Calculated properties

monoclinic Pb₆S₅Se (space group C2/m, monoclinic) / PET-OMat-S (machine-learned potential) / G_H: 25.40 GPa / aggregate Young's modulus Y (VRH): 64.99 GPa / ν_H: 0.279 / aggregate compressional wave velocity V_P: 3.339 km s⁻¹ / polycrystalline shear wave velocity: 1.847 km s⁻¹ / elastic Debye temperature θ_D: 202.9 K
monoclinic BiSbTe₃ (space group Cm, monoclinic) / PBE+D3(BJ) / density: 7.281 g/cm³ / ⟨d_NN⟩: 3.044 Å / a: 14.99 Å / length of lattice vector b: 8.660 Å / unit cell dimension c: 11.21 Å / conventional unit cell angle β: 116.5 °
In2GaP2As (space group Imm2), +0.75% biaxial strain in the (001) plane / PBE+D3 / strain energy E_s: 0.835 meV per atom / mean in-plane stress σ_∥ (positive = tensile): 0.662 GPa
trigonal AlBN₂ (space group P3m1, trigonal) / GW (G₀W₀@LDA) / computed direct gap E_g,dir: 6.724 eV
ScInN2 (space group R-3m) / PET-MAD-S 1.6+D3(BJ) (machine-learned potential) / G_H: 119.5 GPa / aggregate Young's modulus Y (VRH): 299.0 GPa / second-order elastic constant C11: 396.4 GPa / second-order elastic constant C12: 113.3 GPa / second-order elastic constant C13: 100.6 GPa / second-order elastic constant C33: 384.4 GPa
orthorhombic Cu₅CoPdMn (space group Pmm2, orthorhombic) / PW91 / computed band gap E_g: 0.00 eV
AgInBi (space group Imm2), -1% uniaxial strain along [010] / PET-OMat-S (machine-learned potential) / volume per atom: 25.6 Å³/atom
monoclinic Sc₂GeSiO₇ (space group Cm, monoclinic) / LDA / volume per atom: 11.5 Å³/atom